First-principles data

amorphous organosilica (SiCOH) with a quarter of its siloxane linkages replaced by Si-CH2-Si (represented by Si32C16O48H32), reaction Si-O + CH3OH → Si-OCH3 + H-O of one molecule with one Si-O bond, at the transition state for one 1.64 Å bond selected for low TS energy, attacked Si coordinated to 3 O and 1 C, leaving O to 2 Si at 131° to that bond; r²SCAN+rVV10 (remark: the glass is a bond-switching model; the highest of 2 saddles); distance of the departing oxygen atom from the attacked silicon atom 1.89 Å; distance between the attacked Si and the O of the molecule 1.82 Å; O(molecule)–H(transferred) distance 1.46 Å; internuclear distance r from the migrating H to the leaving-group O 1.05 Å
non-crystalline HfSiO4, reaction Si-O + HBr → Si-Br + H-O of one molecule with one Si-O bond, at one 1.6 Å bond picked for a low transition state and for a low product, with the attacked Si bonded to 4 O, and the leaving O to 2 Si at an angle of 130° to the bond, in the product; r²SCAN+rVV10 (remark: a learned potential made the glass; the attacked bond doesn't fully break); distance of the departing oxygen atom from the attacked silicon atom 1.85 Å; distance between the attacked Si and the Br of the molecule 2.27 Å; Br(molecule)–H(transferred) distance 3.01 Å; internuclear distance r from the migrating H to the leaving-group O 1.00 Å